[HSEsol] monoclinic Ca₃₆N₁₁HTe₁₈ (space group C2, monoclinic): calculated energy gap including spin-orbit interaction = 0.87 eV, crystallographic density D_x = 4.03 g/cc, energy relative to competing phases = 15 meV per atom
[HSE06 hybrid DFT] TlTi8Sn7F48 (space group P4/mmm): calculated energy gap including spin-orbit interaction = 2.14 eV